{"formula": "rutile titania", "sg": "P4₂/mnm", "case": "Pd_Ti center, charge +2, spin 1, about Cs symmetry, nucleus: Ti with 6 O at 1.81 to 2.14 Å, 2.14 Å from the atom with the most spin", "xc": "HSE06 hybrid DFT", "remark": "not checked against measurements; a lower, rearranged state exists", "CQ(⁴⁷Ti) [MHz]": 20.4, "asymmetry of the EFG tensor": 0.58}
{"formula": "ferroelectric orthorhombic hafnium dioxide", "case": "Ti_Hf–Hᵢ pair, charge -2, spin 1/2, about C1 symmetry, nucleus: Ti with 7 O at 2.08 to 2.47 Å, part of the defect and with the most spin", "xc": "r2SCAN on HSE06 geometries", "remark": "not checked against measurements; the electron may be partly the host's own", "CQ(⁴⁷Ti) [MHz]": 46.3}
{"formula": "HfSiO4", "sg": "I41/amd", "case": "Ti on Hf's site next to a vacancy of O, charge +1, spin 1/2, about Cs symmetry, nucleus: Ti with 7 O at 2.02 to 2.50 Å, part of the defect and with the most spin", "xc": "r2SCAN on HSE06 geometries", "remark": "not checked against measurements", "CQ(⁴⁷Ti) [MHz]": -33.3}
{"formula": "monoclinic gallia", "case": "Ti_Ga–Hᵢ pair, charge +1, spin 1/2, on the Ga site with 6 O at a mean 2.00 Å, about C1 symmetry, nucleus: Ti with 6 O at 1.95 to 2.21 Å, part of the defect and with the most spin", "xc": "DD-PBE0 on HSE06 geometries", "remark": "not checked against measurements", "CQ(⁴⁷Ti) [MHz]": -32.7}
{"formula": "w-aluminum nitride", "case": "Be_Al–Ti_Al pair, charge +1, spin 1/2, about Cs symmetry, nucleus: Ti with 4 N at 1.91 Å, part of the defect, 5.0 Å from the atom with the most spin", "xc": "PBEsol on HSE06 geometries", "remark": "not checked against measurements", "CQ(⁴⁷Ti) [MHz]": 11.9}
{"formula": "tetragonal SrTiO3", "sg": "I4/mcm", "case": "Ir on Ti's site, charge 0, spin 1/2, about C1 symmetry, nucleus: Ti with 6 O at 1.88 to 2.03 Å, 3.91 Å from the atom with the most spin, mean of 2 alike", "xc": "PBEsol on HSE06 geometries", "remark": "not checked against measurements; some of the distortion may be the host's own", "CQ(⁴⁷Ti) [MHz]": -6.62}